Relaxed structures from a DFT study of Sb on Ag's site at the 1/2⟨110⟩ edge dislocation in Ag (Fm-3m)

They can include metastable forms and reference structures, such as a clean host or a free molecule. Learned potentials proposed many of the starting structures, and made any amorphous part.

The defect in the perfect supercell (Ag287Sb), relaxed in PBEsol with the first 48 atoms held:
288
Lattice="22.9323 0 0 11.4661 21.0646 0 0 0 9.93" pbc="T T T"
Ag 5.733 7.022 0
Ag 8.6 7.022 0
Ag 11.466 7.022 0
Ag 14.333 7.022 0
Ag 10.033 2.341 0.828
Ag 18.633 9.362 0.828
Ag 21.499 9.362 0.828
Ag 24.366 9.362 0.828
Ag 21.499 16.384 0.828
Ag 8.6 4.681 1.655
Ag 11.466 4.681 1.655
Ag 20.066 11.703 1.655
Ag 22.932 11.703 1.655
Ag 10.033 0 2.483
Ag 7.166 7.022 2.483
Ag 10.033 7.022 2.483
Ag 12.899 7.022 2.483
Ag 21.499 14.043 2.483
Ag 17.199 9.362 3.31
Ag 20.066 9.362 3.31
Ag 22.932 9.362 3.31
Ag 25.799 9.362 3.31
Ag 10.033 4.681 4.138
Ag 21.499 11.703 4.138
Ag 5.733 7.022 4.965
Ag 8.6 7.022 4.965
Ag 11.466 7.022 4.965
Ag 14.333 7.022 4.965
Ag 10.033 2.341 5.793
Ag 18.633 9.362 5.793
Ag 21.499 9.362 5.793
Ag 24.366 9.362 5.793
Ag 21.499 16.384 5.793
Ag 8.6 4.681 6.62
Ag 11.466 4.681 6.62
Ag 20.066 11.703 6.62
Ag 22.932 11.703 6.62
Ag 10.033 0 7.448
Ag 7.166 7.022 7.448
Ag 10.033 7.022 7.448
Ag 12.899 7.022 7.448
Ag 21.499 14.043 7.448
Ag 17.199 9.362 8.275
Ag 20.066 9.362 8.275
Ag 22.932 9.362 8.275
Ag 25.799 9.362 8.275
Ag 10.033 4.681 9.103
Ag 21.499 11.703 9.103
Ag 0.026 0.042 0.003
Ag 2.88 0.006 -0.001
Ag 5.74 0.003 0.002
Ag 8.602 0.002 0.001
Ag 11.463 0.001 0.003
Ag 14.322 0.003 0.005
Ag 17.181 0.007 0.004
Ag 20.036 0.042 0.004
Ag 17.197 7.024 0
Ag 25.801 7.025 -0.001
Ag 8.597 14.027 0.01
Ag 11.472 14.028 0.007
Ag 22.93 14.043 0
Ag 25.796 14.042 -0.001
Ag 28.661 14.039 0.003
Ag 4.305 2.344 0.828
Ag 7.169 2.343 0.827
Ag 12.894 2.342 0.832
Ag 15.757 2.344 0.833
Ag 1.441 2.355 0.824
Ag 18.62 2.355 0.827
Ag 21.497 2.359 0.821
Ag 7.166 9.359 0.831
Ag 10.032 9.357 0.833
Ag 12.9 9.359 0.831
Ag 15.765 9.364 0.828
Ag 27.233 9.365 0.828
Ag 12.915 16.375 0.835
Ag 15.776 16.383 0.823
Ag 18.638 16.384 0.824
Ag 24.361 16.382 0.824
Ag 27.223 16.383 0.829
Ag 30.081 16.374 0.838
Ag 10.034 16.343 0.864
Ag 20.064 4.691 1.65
Ag 22.933 4.691 1.65
Ag 2.87 4.685 1.654
Ag 5.736 4.683 1.656
Ag 14.329 4.683 1.657
Ag 17.195 4.684 1.656
Ag 8.598 11.695 1.663
Ag 11.466 11.696 1.661
Ag 14.332 11.703 1.657
Ag 17.2 11.702 1.653
Ag 25.797 11.701 1.655
Ag 28.664 11.703 1.657
Ag 11.493 18.726 1.69
Ag 14.351 18.727 1.656
Ag 17.209 18.727 1.654
Ag 20.069 18.725 1.655
Ag 22.929 18.724 1.655
Ag 25.789 18.725 1.657
Ag 28.645 18.728 1.661
Ag 31.501 18.727 1.694
Ag 1.444 0.008 2.478
Ag 4.311 0.003 2.484
Ag 7.171 0.003 2.484
Ag 12.891 0.002 2.488
Ag 15.75 0.004 2.49
Ag 18.616 0.009 2.484
Ag 21.497 0.013 2.478
Ag 4.301 7.024 2.482
Ag 15.764 7.023 2.482
Ag 18.631 7.024 2.481
Ag 21.498 7.027 2.479
Ag 24.366 7.025 2.481
Ag 10.034 14.031 2.501
Ag 12.901 14.042 2.488
Ag 15.769 14.042 2.477
Ag 18.635 14.042 2.479
Ag 24.363 14.042 2.48
Ag 27.228 14.042 2.481
Ag 30.098 14.04 2.489
Ag 2.872 2.342 3.311
Ag 5.737 2.343 3.312
Ag 8.6 2.342 3.311
Ag 11.462 2.342 3.313
Ag 14.325 2.345 3.316
Ag 17.19 2.344 3.315
Ag 20.061 2.347 3.3
Ag 22.933 2.348 3.3
Ag 5.733 9.363 3.311
Ag 8.6 9.36 3.314
Ag 11.466 9.36 3.314
Ag 14.332 9.362 3.311
Ag 11.472 16.379 3.325
Ag 14.345 16.382 3.308
Ag 17.209 16.383 3.304
Ag 20.07 16.383 3.308
Ag 22.931 16.382 3.309
Ag 25.793 16.382 3.307
Ag 28.655 16.383 3.314
Ag 31.526 16.38 3.325
Ag 4.303 4.682 4.138
Ag 7.169 4.683 4.138
Ag 12.897 4.684 4.14
Ag 15.763 4.683 4.139
Ag 18.631 4.683 4.134
Ag 21.498 4.687 4.128
Ag 24.367 4.683 4.134
Ag 7.165 11.701 4.141
Ag 10.034 11.697 4.147
Ag 12.901 11.701 4.141
Ag 15.769 11.701 4.136
Ag 18.635 11.7 4.135
Ag 24.363 11.701 4.137
Ag 27.229 11.702 4.137
Ag 12.919 18.724 4.135
Ag 15.78 18.724 4.136
Ag 18.64 18.725 4.136
Ag 21.499 18.724 4.138
Ag 24.358 18.724 4.139
Ag 27.218 18.724 4.139
Ag 30.079 18.725 4.139
Ag 32.965 18.724 4.137
Ag 0.006 0.004 4.95
Ag 20.059 0.005 4.95
Ag 2.877 0.001 4.96
Ag 5.739 0.002 4.968
Ag 8.601 0.002 4.967
Ag 11.462 0.001 4.968
Ag 14.324 0.001 4.972
Ag 17.187 0.002 4.966
Ag 17.2 7.022 4.964
Ag 20.066 7.024 4.961
Ag 22.932 7.024 4.961
Ag 25.799 7.021 4.964
Ag 8.599 14.036 4.975
Ag 11.472 14.037 4.975
Ag 14.342 14.04 4.96
Ag 17.207 14.039 4.959
Ag 20.07 14.042 4.962
Ag 22.932 14.042 4.965
Ag 25.795 14.041 4.963
Ag 28.66 14.042 4.964
Ag 1.434 2.345 5.785
Ag 4.304 2.342 5.794
Ag 7.169 2.343 5.795
Ag 12.897 2.342 5.796
Ag 15.763 2.342 5.798
Ag 18.631 2.343 5.787
Ag 21.498 2.353 5.774
Ag 7.166 9.359 5.794
Ag 10.034 9.357 5.796
Ag 12.901 9.36 5.794
Ag 15.768 9.361 5.793
Ag 27.231 9.36 5.793
Ag 10.035 16.371 5.796
Ag 12.916 16.375 5.79
Ag 15.782 16.38 5.786
Ag 18.641 16.382 5.788
Ag 24.361 16.381 5.791
Ag 27.221 16.381 5.79
Ag 30.088 16.376 5.796
Ag 2.868 4.681 6.618
Ag 5.735 4.683 6.62
Ag 14.332 4.682 6.622
Ag 17.2 4.681 6.618
Ag 20.066 4.688 6.613
Ag 22.934 4.689 6.613
Ag 8.599 11.692 6.626
Ag 11.468 11.693 6.625
Ag 14.337 11.7 6.619
Ag 17.203 11.701 6.618
Ag 25.797 11.702 6.62
Ag 28.662 11.699 6.621
Ag 11.497 18.722 6.58
Ag 14.353 18.721 6.614
Ag 17.21 18.724 6.618
Ag 20.069 18.725 6.621
Ag 22.929 18.724 6.621
Ag 25.789 18.722 6.621
Ag 28.648 18.721 6.619
Ag 31.506 18.722 6.584
Ag 1.452 0.01 7.436
Ag 4.31 0.001 7.447
Ag 18.617 0.009 7.439
Ag 21.499 0.041 7.41
Ag 4.299 7.019 7.447
Ag 15.767 7.02 7.447
Ag 18.632 7.025 7.444
Ag 21.5 7.027 7.443
Ag 24.367 7.025 7.444
Ag 12.912 14.029 7.448
Ag 15.776 14.041 7.442
Ag 18.638 14.042 7.443
Ag 24.363 14.041 7.448
Ag 27.227 14.041 7.447
Ag 7.171 0.002 7.451
Ag 12.894 0 7.452
Ag 15.756 0 7.453
Ag 10.035 14.025 7.454
Ag 30.091 14.029 7.452
Ag 2.871 2.346 8.272
Ag 5.736 2.342 8.276
Ag 8.602 2.342 8.276
Ag 11.466 2.341 8.277
Ag 14.33 2.341 8.281
Ag 17.194 2.344 8.277
Ag 20.06 2.356 8.268
Ag 22.935 2.357 8.265
Ag 5.731 9.359 8.276
Ag 8.599 9.356 8.278
Ag 11.467 9.357 8.278
Ag 14.335 9.36 8.275
Ag 11.496 16.342 8.27
Ag 31.506 16.342 8.272
Ag 14.351 16.377 8.271
Ag 17.21 16.382 8.27
Ag 20.069 16.383 8.273
Ag 22.93 16.382 8.275
Ag 25.792 16.381 8.274
Ag 28.652 16.378 8.275
Ag 4.302 4.681 9.103
Ag 7.168 4.682 9.102
Ag 12.898 4.682 9.104
Ag 15.764 4.682 9.103
Ag 18.63 4.69 9.098
Ag 21.499 4.694 9.095
Ag 24.368 4.689 9.098
Ag 7.164 11.695 9.107
Ag 10.033 11.69 9.11
Ag 12.902 11.694 9.107
Ag 15.768 11.702 9.102
Ag 18.633 11.702 9.101
Ag 24.364 11.702 9.103
Ag 27.23 11.703 9.102
Ag 12.953 18.725 9.1
Ag 15.785 18.726 9.101
Ag 18.639 18.725 9.102
Ag 21.499 18.724 9.103
Ag 24.359 18.724 9.103
Ag 27.213 18.723 9.104
Ag 30.045 18.724 9.105
Sb 32.965 18.725 9.102
Ag 20.065 7.027 9.927
Ag 22.933 7.028 9.927
Ag 14.338 14.04 9.928
Ag 17.202 14.043 9.924
Ag 20.066 14.043 9.928
